DFT results

atomic Rh adsorbed on Rh(111) precovered with 15.9 Si per nm², 1.01 nm² cell
functional: RPBE//rev-vdW-DF2
remark: the same calculation in rev-vdW-DF2 missed its lab check on clean surfaces
formation energy against Rh(s): -0.66 eV
adsorption energy difference from the bare surface (positive if weaker): -2.02 eV

F interstitial defect in amorphous InGaZnO4, cooling rate = 3 K/ps, site occupied as fluoride at defect charge -1, F lying 1.93 Å from one Ga and 2.12 and 2.23 Å from two Zn cations, electron chemical potential at the CBM, ½F2 reference state
functional: HSE06 (relaxed in HSE06)
remark: a learned potential made the glass; not checked against measurements; one site in one model
defect formation energy E^f[X^q] for q = -1: -2.85 eV

CH2C(O)CHC(CH)O adsorbed on the Ru(0001) surface
functional: rev-vdW-DF2
remark: this method missed its lab check
formation energy w.r.t. CH4(g) + H2O(g) + H2(g): 4.69 eV

CFO adsorbed on the Mo(110) surface
functional: r2SCAN+rVV10//rev-vdW-DF2
remark: the same calculation in rev-vdW-DF2 missed its lab check
energy of formation from H2O(g), CH4(g), HF(g) and H2(g): 0.83 eV